Calculated properties

formula; symmetry; method; arithmetic mean of the Voigt and Reuss shear moduli [GPa]; modulus of elasticity (Hill average) [GPa]; elastic stiffness constant C11 [GPa]; elastic stiffness constant C12 [GPa]; elastic stiffness constant C13 [GPa]; elastic stiffness constant C33 [GPa]
AgGa₂LaRh; No. 129; PET-OMAD-S (machine-learned potential); 18.11; 50.57; 103.0; 76.60; 71.04; 92.15